With transition-state theory on r²SCAN+rVV10, we obtain for the reaction HfCp(OMe)3 → Hf(C5H5)(OMe)2* + OMe* (HfCp(OMe)3 = (cyclopentadienyl)trimethoxohafnium) at a full inhibitor layer of aniline (bound by aniline → C6H6N* + ½ H2; 5.4 per nm²), less one molecule per cell, on bare Cu(111) surface (1.48 nm² cell, gas at 10 Pa) (remark: not checked against measurements; a structure isn't fully relaxed; from a constrained structure, not a true saddle; the final products' energy is unknown; with estimated vibrations) a log10 of the net rate per site in s⁻¹, ignoring competing reactions (150 °C) of -30.8, a log10 of the net rate per site in s⁻¹, ignoring competing reactions (250 °C) of -25.7 and a log10 of the net rate per site in s⁻¹, ignoring competing reactions (350 °C) of -22.2.

Calculations on the reaction Hf(NMe2)4 → Hf(NMe2)3* + NMe2* (Hf(NMe2)4 = tetrakis(dimethylamido)hafnium) at a full inhibitor layer of 1-octanethiol (bound by OctSH → C8H17S* + ½ H2; 5.7 per nm²) on bare Ru(0001) (1.57 nm² cell, gas at 10 Pa) with transition-state theory on rev-vdW-DF2//r²SCAN+rVV10 (remark: not checked against measurements; from a constrained structure, not a true saddle; the final products' energy is unknown; with estimated vibrations) yield a log10 of the net rate per site in s⁻¹, ignoring competing reactions (150 °C) of -126.1, a log10 of the net rate per site in s⁻¹, ignoring competing reactions (250 °C) of -103.3 and a log10 of the net rate per site in s⁻¹, ignoring competing reactions (350 °C) of -87.7.

With transition-state theory on rev-vdW-DF2//r²SCAN+rVV10, we obtain for the reaction C5H10F3OSi* + H* → C5H11F3OSi at a full inhibitor layer of (dimethylamino)dimethyl(3,3,3-trifluoropropyl)silane (bound by SiMe2(C2H4CF3)(NMe2) + H* → SiC5H10F3* + C2H7N; 1.7 per nm²) on amorphous HfO2 with 6.7 OH per nm² (1.19 nm² cell) (remark: r2SCAN+rVV10 missed its lab check on layers' densities and losses; one patch of a glass that a learned potential made) a log10 of the net rate per site in s⁻¹, ignoring competing reactions (150 °C) of -3.5, a log10 of the net rate per site in s⁻¹, ignoring competing reactions (250 °C) of 0.9, a log10 of the net rate per site in s⁻¹, ignoring competing reactions (350 °C) of 3.8 and a log10 of the net rate per site in s⁻¹, ignoring competing reactions (450 °C) of 5.9.

Calculations on the reaction O-H* + Ru(EtCp)2 → O-Ru(EtCp)* + EtCpH (Ru(EtCp)2 = bis(ethylcyclopentadienyl)ruthenium) at a full inhibitor layer of 2,2,6,6-tetramethyl-3,5-heptanedione (enol) (bound by Hthd + OH* → C11H19O2* + H2O; 1.4 per nm²) on amorphous SiO2 with 4.1 OH per nm² (1.45 nm² cell, gas at 10 Pa) with transition-state theory on rev-vdW-DF2//r²SCAN+rVV10 (remark: not checked against measurements; one patch of a glass that a learned potential made; the reference layer relaxed to a lower form; the slab has a lower form; with estimated vibrations) yield a log10 of the net rate per site in s⁻¹, ignoring competing reactions (150 °C) of -33.0 and a log10 of the net rate per site in s⁻¹, ignoring competing reactions (250 °C) of -27.3.

With transition-state theory on optB88-vdW//r²SCAN+rVV10, we obtain for the reaction RuCpEt(CO)2 → Ru(C5H5)Et(CO)* + CO* (RuCpEt(CO)2 = dicarbonyl(cyclopentadienyl)(ethyl)ruthenium) at a full inhibitor layer of aniline (bound by aniline → C6H6N* + ½ H2; 4.5 per nm²), less one molecule per cell, on clean (100) surface of TiN (1.78 nm² cell, gas at 10 Pa) (remark: not checked against measurements; from a constrained structure, not a true saddle; the product can fall back, so it assumes a further step that takes 1 s; with estimated vibrations) a log10 of the net rate per site in s⁻¹, ignoring competing reactions (150 °C) of -23.5, a log10 of the net rate per site in s⁻¹, ignoring competing reactions (250 °C) of -22.2 and a log10 of the net rate per site in s⁻¹, ignoring competing reactions (350 °C) of -21.2.

With transition-state theory on rev-vdW-DF2//r²SCAN+rVV10, we obtain for the reaction SiH(NMe2)3 → SiH(NMe2)2* + NMe2* (SiH(NMe2)3 = tris(dimethylamino)silane) at a full inhibitor layer of butanethiol (bound by BuSH → C4H9S* + ½ H2; 6.1 per nm²), less one molecule per cell, on bare W(110) surface (1.48 nm² cell, gas at 10 Pa) (remark: not checked against measurements; from a constrained structure, not a true saddle; the final products' energy is unknown; the inhibitors move aside, over an unknown barrier; the reference layer relaxed to a lower form; with estimated vibrations) a log10 of the net rate per site in s⁻¹, ignoring competing reactions (150 °C) of -55.8, a log10 of the net rate per site in s⁻¹, ignoring competing reactions (250 °C) of -45.9 and a log10 of the net rate per site in s⁻¹, ignoring competing reactions (350 °C) of -39.2.